First-principles data

SrIn2AsP (P63mc) was studied in r2SCAN+rVV10, where its cell volume per atom equals 27.1 Å³/atom.
Within r2SCAN meta-GGA, GeNb3O3Br8F (P1) is found to have a cell volume per atom of 25.7 Å³/atom.